Computed values

[MACE-MPA-0 (machine-learned potential)] AgCuAuI2Br2 [C2], 1 + 1 superlattice: ΔEf = -0.3 eV per atom
[PBEsol] La2Rh2B2CN [P4mm], 1 + 1 superlattice: ΔEf = -0.8 eV per atom
[HSE06] hexagonal SrAuSi [P6̄m2]: calculated Eg = 0.0 eV
[HISS] hcp Au [P63/mmc]: compression modulus = 149 GPa; vs lab value: Au (fcc, Fm-3m): bulk modulus = 180 GPa